Simulation summary

monoclinic hafnium tungsten oxide (HfWO4) (#12), (20-1) surface plane
functional: r²SCAN
surface energy γ: 1.08 J m-2

BiFeO (C2/m), (101) surface
functional: r²SCAN
remark: perhaps lowered by a distortion
surface energy γ: 0.38 J m-2

C4N4S3 (P21/m), (031) surface
functional: r2SCAN+rVV10
surface energy γ: 0.18 J m-2

rhombohedral Ca2NI (#166), (0001) surface plane
functional: r2SCAN+rVV10
remark: may be polar
surface energy γ: 1.25 J m-2

monoclinic iron cobalt germanide (Fe5Co4Ge) (#12), (010) surface plane
functional: r²SCAN
surface energy γ: 2.41 J m-2

tetragonal strontium zinc molybdenum oxide (Sr2ZnMoO6) (#87), (110) surface plane
functional: r²SCAN
surface energy γ: 1.06 J m-2

L10 TiGa (P4/mmm), (110) surface
functional: r²SCAN
surface energy γ: 1.59 J m-2

cubic mercury iron oxide (HgFe2O4) (#227), (100) surface plane
functional: r²SCAN
surface energy γ: 0.73 J m-2

monoclinic manganese gallium fluoride (MnGaF5) (#15), (11-2) surface plane
functional: r2SCAN+U
surface energy γ: 0.43 J m-2

orthorhombic calcium aluminum vanadium oxide (Ca2AlVO5) (#46), (110) surface plane
functional: r²SCAN
surface energy γ: 1.45 J m-2

tetragonal ordered TiIn0.8Ga0.2 (#123), (111) surface plane
functional: r²SCAN
surface energy γ: 1.33 J m-2

Cu2ZrSn (P63/mmc), (10-13) surface
functional: r²SCAN
surface energy γ: 1.56 J m-2

orthorhombic ordered Sc0.25Al0.75N (#38), (011) surface plane
functional: r²SCAN
remark: may be polar
surface energy γ: 2.57 J m-2

cubic intermetallic Ti2MnRh (#225), (210) surface plane, spin polarization neglected
functional: r²SCAN
surface energy γ: 2.96 J m-2

SnV2O6 (P-31m), (10-12) surface
functional: r²SCAN
surface energy γ: 0.66 J m-2

InAl(BO3)2 (R-3), (10-14) surface
functional: r²SCAN
surface energy γ: 0.96 J m-2

ZrTi2O6 (P1), (11-3) surface
functional: r2SCAN+U
surface energy γ: 1.23 J m-2

PdAs2 (C2/c), (20-1) surface
functional: r²SCAN
surface energy γ: 0.99 J m-2

rhombohedral iron chromium oxide (FeCrO3) (#148), (10-17) surface plane
functional: r²SCAN
surface energy γ: 1.41 J m-2

hexagonal Y(OH)3, (11-20) surface plane
functional: r2SCAN+rVV10
surface energy γ: 0.59 J m-2

NaBaBS3 (C2/m), (310) surface
functional: r2SCAN+rVV10
surface energy γ: 0.54 J m-2

hexagonal rubidium magnesium bromide (RbMgBr3) (#194), (11-20) surface plane
functional: r2SCAN+rVV10
surface energy γ: 0.23 J m-2

CuCr2O4 (I41/amd), (211) surface
functional: r²SCAN
remark: may be polar
surface energy γ: 1.58 J m-2

ZrMn6GaSn5 (P-6m2), (10-11) surface
functional: r²SCAN
surface energy γ: 1.04 J m-2

monoclinic intermetallic Hf2NiGa3 (#8), (20-1) surface plane, spin polarization neglected
functional: r²SCAN
surface energy γ: 1.67 J m-2

monoclinic P4O3S6 (#11), (110) surface plane
functional: r2SCAN+D4
surface energy γ: 0.13 J m-2

monoclinic intermetallic Fe3Co7 (#12), (31-2) surface plane
functional: r²SCAN
surface energy γ: 2.52 J m-2

tetragonal yttrium aluminum carbide (Y5Al3C4) (#127), (310) surface plane
functional: r²SCAN
surface energy γ: 1.57 J m-2

monoclinic SnI2Cl2 (#15), (102) surface plane
functional: r2SCAN+rVV10
surface energy γ: 0.10 J m-2

monoclinic InTeS (#14), (11-1) surface plane
functional: r2SCAN+rVV10
surface energy γ: 0.34 J m-2

cubic intermetallic PdIn2 (#225), (211) surface plane
functional: r²SCAN
surface energy γ: 0.94 J m-2

Ca3P2 (P-3m1), (01-11) surface
functional: r²SCAN
surface energy γ: 0.60 J m-2